Computed values

α-cristobalite SiO2(101) surface with 4.9 single silanol groups per nm², reacted CH2 (turned into CH3 (with H from the slab, on O)), adsorbed at an areal density of 0.61/nm²
functional: r2SCAN on r2SCAN+rVV10 geometries
remark: other products may be lower
vacuum level with the adsorbate relative to that of the adsorbate-free surface: -0.14 eV

aminated (001) surface of monoclinic HfO2 with 3.8 bridging NH2 and 3.8 bridging OH groups per nm², intact adsorbed EtSH, adsorbed at an areal density of 0.95/nm²
functional: r2SCAN on r2SCAN+rVV10 geometries
remark: the surface is metastable, as it has a lower form
vacuum level with the adsorbate relative to that of the adsorbate-free surface: -0.59 eV